| Compound | Space group | System | Theory | Remark | Surface energy per unit area [J m-2] |
|---|---|---|---|---|---|
| CoNi$_2$Si$_6$ (10$\bar{1}$0) surface | P$\bar{3}$m1, trigonal | 6.5 Å film | PBEsol | - | 1.86 |
| PtNiGeSi (010) surface | Pmc2$_1$, orthorhombic | 17.9 Å film | PBE | - | 1.72 |
| ScCu3In2O6 | C2/m | (010) surface, 9.8 Å film | PBE+U | doubtful: it includes the strain energy of another functional's geometry | 0.97 |
| rutile ZnF$_2$ (110) surface | - | 10.2 Å film | PBEsol | doubtful: it includes the strain energy of another functional's geometry | 0.47 |
| Ca$_4$AsSbO (100) surface | I4mm, tetragonal | 11.4 Å film | PBE | doubtful: it includes the strain energy of another functional's geometry | 0.83 |
| SnGeSeTe (11$\bar{2}$0) surface | R3m, rhombohedral | 8.5 Å film | MS2 | doubtful: it includes the strain energy of another functional's geometry | 0.29 |
| Sc$_2$InAl$_2$N$_5$ (110) surface | C2/m, monoclinic | 5.9 Å film | PBE | - | 1.71 |
| Th2S3-type Ti2O3 | Pnma | (100) surface, 7.8 Å film | MACE-MPA-0+D3(BJ) (machine-learned potential) | - | 1.16 |